* TaNbW2 (space group Fm-3m): DFT-PBEsol formation energy per atom -0.1 eV atom⁻¹
* AgAs2Ba2Ni (space group P-6m2): optB86b-vdW (remark: doubtful: it includes the strain energy of another functional's geometry) formation energy per atom -0.8 eV atom⁻¹
* FeZn (space group Pm-3m): DFT-PBEsol density of states within about 0.2 eV of the Fermi energy 1.055 states/eV per atom, average v_F 2.886 10⁵ m/s, electron spin polarization in an energy window around E_F -49.68 %, maximum local spin moment 2.136 μB
* Si2CGe (space group Pmm2), -1.5% uniaxial strain along [010]: optB86b-vdW density of states within about 0.2 eV of the Fermi energy 0.088 states/eV per atom, stress along the uniaxial loading direction (positive for tension) -2.598 GPa
* TiTa2V3C3 (space group P3m1): DFT-HSE06 volume 12 Å³ per atom
* InMg2Pd3 (space group P-3m1): AM05 volume 16 Å³ per atom
* InN2Sc (space group P2/m): SCAN directional harmonic mean hole mass ⟨1/m_h*⟩⁻¹ 0.614 m₀
* AlAsIn2Sb4 (space group Pm): DFT-r2SCAN wavenumber of the lowest-lying optical phonon at the Brillouin zone centre (negative if imaginary) 31.77 cm-1